Calculated properties

Formula	Space group	System	Theory	Remark	Result
bare (001)-oriented monoclinic ZrO2 surface	-	ordered monolayer of the alcohol C4H10O (R-OH → RO* + H*, R = butyl, H* on a surface anion), 2.48 molecules per nm², 2 per cell	rev-vdW-DF2	not checked against measurements; the surface may rebuild to a lower form	reaction energy per molecule relative to the uncoated surface and gas-phase molecules (negative = favorable) -2.28 eV; monolayer formation energy per unit area from the uncoated surface and the gas (negative if favourable) -5.7 eV/nm²
non-crystalline In-Ga oxide of metal composition In:Ga = 2:1	-	In atom (bonded to 5 O; 2.74 Å from the defect) at interstitial H (charge +1; as a hydroxyl; nearest metals In at 2.5 Å, In at 2.7 Å, In at 2.7 Å, In at 2.8 Å and In at 2.9 Å)	HSE06 on r²SCAN geometries	such values missed their lab check, which had only other elements; a learned potential made the glass	¹¹⁵In quadrupole coupling C_Q (eQV_zz/h) -210 MHz
HCl-mediated Ge–O cleavage of GeF3-OSiH3 in water (cluster model for the oxide of SiGe)	-	3 further explicit waters, etchant at 1 mol/L, its parts already together, associative path	PBE0-D3(BJ)/SMD//B3LYP-D4	this method missed its lab check	log10 of the pseudo-first-order Eyring rate constant per bond in s⁻¹ at 25 °C and 1 mol/L preassociated etchant 7.2
non-crystalline In-Ga oxide of metal composition In:Ga = 1:5	-	Ga atom (bonded to 4 O; to 5 O without the defect; 3.40 Å from the defect) at an O vacancy (charge +2; the missing O was bonded to 1 In and 2 Ga; nearest metals In at 1.9 Å, Ga at 2.0 Å, Ga at 2.6 Å, Ga at 2.7 Å and In at 3.3 Å)	LAK on r²SCAN geometries	such values missed their lab check; a learned potential made the glass; includes a lasting rearrangement of the glass	⁷¹Ga quadrupole coupling C_Q (eQV_zz/h) -19.2 MHz
Ir(cyclo-CH2CHCHCHCHCH)* → Ir* + cyclo-CH2CHCHCHCHCH* on Ir(100)	-	-	harmonic transition-state theory on RPBE//rev-vdW-DF2	an earlier saddle may be higher	log10 of the rate constant of the forward reaction in s⁻¹ at 200 °C -2.8; log10 of the rate constant of the forward reaction in s⁻¹ at 300 °C -0.3; log10 of the rate constant of the forward reaction in s⁻¹ at 400 °C 1.5; log10 kb (s⁻¹ per site, unit coverages) at 300 °C 0.5
cubic OsAl	Pm-3m	freestanding 0.59-nm-diameter nanowire oriented along the [100] direction, 6 atoms per repeat, as Al3Os3, 300 K, current along the wire	PBEsol on rescaled r²SCAN geometries	not checked against measurements; its moments gain little, and may vanish with more k-points	ballistic electrical conductance for a chemical potential shift of -0.2 eV 5.20 G₀; ballistic electrical conductance for a chemical potential shift of -0.1 eV 5.55 G₀; ballistic electrical conductance for a chemical potential shift of +0.1 eV 4.13 G₀; ballistic electrical conductance for a chemical potential shift of +0.2 eV 2.88 G₀
hexagonal TaN	P-62m	O_i migration, on the way O takes a site of N and pushes that atom out, in the fastest direction, within the (001) plane	r²SCAN+rVV10 + harmonic transition-state theory on rescaled r²SCAN geometries and vibrations	not checked against measurements; a lower path may have been missed	log10 of the diffusion coefficient in m²/s at 100 °C -73.0; log10 of the diffusion coefficient in m²/s at 400 °C -42.7; log10 of the diffusion coefficient in m²/s at 800 °C -28.6; activation energy for diffusion from the Arrhenius slope at 400 °C 5.04 eV; log10 of the diffusion pre-exponential factor D0 (m²/s) at 400 °C -5.0
Ta(OH)2I3 + H2O → Ta(OH)3I2 + HI (gas-phase protonolysis)	-	-	transition-state theory with Eckart tunneling on ωB97M-V//ωB97X-D3(BJ)	this method missed its lab check on rates; overstated, as the saddle lies below the reactants	log10 P_rxn (per collision, T = 100 °C, high-pressure limit) -3.8; log10 P_rxn (per collision, T = 200 °C, high-pressure limit) -4.1; log10 P_rxn (per collision, T = 300 °C, high-pressure limit) -4.3; log10 P_rxn (per collision, T = 400 °C, high-pressure limit) -4.4
F-covered (11.5 per nm²) rearranged C54-TiSi2(001), starting from the bare surface	-	reaction F(g) → F(surface), 1.57 nm² cell	rev-vdW-DF2//r²SCAN+rVV10	not checked against measurements; a rebuilt layer, which a real surface needn't reach	coverage-averaged reaction energy, 0 → this coverage -5.34 eV
aqueous oxidation of an edge SiF2-Si linkage in an H-terminated 10-atom Si cluster that represents the (100) surface, by H2O2 in the presence of HF	-	3 further explicit waters, etchant at 1 mol/L, its parts already together, multistep oxidation	ωB97M-V/C-PCM//B3LYP-D4	this method missed its lab check; in ωB97M-V/SMD it lies below a neighboring minimum, so is no barrier from that side	ΔG_TS1 referenced to the separate reactants (Si–O bond making and H transfer, T = 25 °C) 46.6 kJ/mol
wurtzite GaN	P63mc	Be on Ga's site next to F on N's site, charge -1, atom: N with 1 Be at 1.75 Å and 3 Ga at 1.91 to 1.95 Å, 1.8 Å from the defect	DFT (r2SCAN)	-	ground-state q_Bader(N) -1.74 e; shift in the QTAIM atomic charge of N from its value in the defect-free crystal -0.13 e
H interstitial near the interfaces of HfO2 on SiO2 on Si(110)	-	6.5 Å into the Si from interface 1, the upper (110) face of Si against SiO2, bonded to 2 Si at charge +1, bonded to 1 Si at charge -1	TASK	one site in one model; the same calculation in HSE06 missed its lab check	defect level (+1/-1) above EV of silicon 0.63 eV
AlN	-	ruthenium replacing aluminum (RuAl), charge -1, spin 1, about C3v symmetry, nucleus: Al with 4 N at 1.85 to 1.92 Å, 2.92 Å from the atom with the most spin, mean of 3 alike	r²SCAN on HSE06 geometries	the ground state is unsure	∫(ρ↑ − ρ↓) dV over the atom's Voronoi cell 0.001 electrons
one excess Y atom in amorphous carbon hydrogenated to 36 at.% H	-	charge +2, mean over cells' lowest sites	DFT (r2SCAN)	this method missed its lab check; the glass is a bond-switching model; charge or spin leaves the guest in some cells	distance from Y to its nearest neighbor 2.25 angstrom
tetragonal MoSi2	I4/mmm	palladium replacing molybdenum (PdMo), rich limits set by the pure elements or spontaneous vacancies, ignoring other compounds	DFT (r2SCAN)	not checked against measurements; may not be converged with the cell's size	defect formation energy of dissolved Pd, Mo-rich chemical potentials, bulk Pd reference 2.37 eV; defect formation energy of dissolved Pd, Si-rich chemical potentials, bulk Pd reference 0.96 eV
β-Si3N4 (0001) facet functionalized with NH2 at 6.0/nm² and NH at 6.0/nm²	-	Si atom (in Cl4Si2; bonded to 3 Cl and Si) of the adsorbed product of the step N-Si(SiCl3)Cl2* + H → N-Si(SiCl3)Cl* + HCl (earlier: Si2Cl6 binds at N-H and loses Cl as HCl; SiCl3 = trichlorosilyl), coverage 0.67 per nm²	r²SCAN ΔSCF on r²SCAN+rVV10 geometries	not checked against measurements; the product may have lower forms	Si 2p3/2 core-level shift (CLS) from the line of Si with bonds to 3 Cl and to Si in gas-phase Si2Cl6 -2.14 eV; Si 2p3/2 BE shift due to initial-state effects (ref. Si bound to 3 Cl and Si in Si2Cl6 vapour) -1.05 eV; Si 2p3/2 final-state shift vs. Si with 3 Cl and one Si as nearest neighbors in Si2Cl6 vapor -1.09 eV